DFT results

r²SCAN predicts that a (11-20)-oriented surface of Li2Ca2Cu3Zn12 in R-3m has a surface energy of 1.14 J/m2. r2SCAN+rVV10 gives a (010)-oriented surface of K2CdGeSe4 in Pca21 a surface energy of 0.43 J/m2. r²SCAN predicts that a (211)-oriented surface of chalcopyrite-type BeSiP2 has a surface energy of 1.28 J/m2. r²SCAN gives a (112)-oriented surface of GaHf2TaO8 in I-42m a surface energy of 1.29 J/m2.